DFT results

According to r2SCANh, ordered Na$_{0.25}$Li$_{0.75}$AuBr$_{2}$ [R-3m] has a calculated bandgap of 3.86 eV.
According to PBEsol, In$_{3}$Ga$_{2}$AlP$_{6}$ [Pm] (under an applied pressure of 6 GPa) has a calculated bandgap of 1.19 eV.
According to PBEsol+SOC, AgOF [C2/m] has a calculated bandgap of 0.00 eV.
At the HSE06 level, TiO$_{2}$ [P6$_{3}$/mmc] shows a calculated bandgap of 4.93 eV. In the lab, TiO2 (phase not stated) shows a band gap of 3.0 eV (bulk).
According to M08-SO, Rb$_{2}$CuBrCl$_{2}$I [Amm2] (remark: not the ground state) has a calculated bandgap of 4.80 eV.
At the HSE06 level, VNi2Ga [P4/mmm] shows a calculated bandgap of 0.00 eV.
At the r2SCAN level, HfGeS4 [I41/a] shows a calculated bandgap of 0.35 eV.
At the HSE06 level, ordered Hg$_{0.5}$Zn$_{0.5}$Se [Cm] shows a calculated bandgap of 0.81 eV.
According to HSE06, C3Si [Pmma] has a calculated bandgap of 1.32 eV.
According to evGW@r2SCAN, CaTeO$_{3}$ [P2$_{1}$/c] has a calculated bandgap of 5.60 eV.
According to evGW@r2SCAN, AgCdAlTe$_{3}$ [Cm] ((001) in-plane biaxial strain of +1.6%, no out-of-plane cell relaxation) has a calculated bandgap of 1.53 eV.
At the r2SCAN level, ordered LuSe$_{0.8}$S$_{0.2}$ [I4/mmm] (-3% equibiaxial strain in (001)) shows a calculated bandgap of 0.00 eV.
According to GW (G0W0 from r2SCAN), ordered GeSe$_{0.75}$Te$_{0.25}$ [Pm] ([010] axis strained uniaxially by -0.8%) has a calculated bandgap of 1.03 eV.
According to HSEsol, NaLi$_{2}$AgI$_{4}$ [Ama2] has a calculated bandgap of 3.77 eV.
According to PBEsol, Mn$_{4}$CoPtNi$_{4}$ [P4/m] ((001) in-plane biaxial strain of +3%, no out-of-plane cell relaxation) (remark: not the ground state) has a calculated bandgap of 0.00 eV.
At the PBEsol level, C$_{2}$N$_{2}$Se$_{3}$ [Pnma] shows a calculated bandgap of 1.78 eV.